According to r2SCAN on HSE06 geometries, nitrogen on the oxygen site in cubic indium oxide (charge +2, spin 1/2, about C1 symmetry, nucleus: In with 5 O at 2.09 to 2.19 Å, 3.45 Å from the atom with the most spin) (remark: the isotropic part lacks core polarization) has an isotropic part of the ¹¹⁵In hyperfine interaction of -16.4 MHz and a ¹¹⁵In dipolar hyperfine coupling T (A∥ = A_iso + 2T) of 0.87 MHz.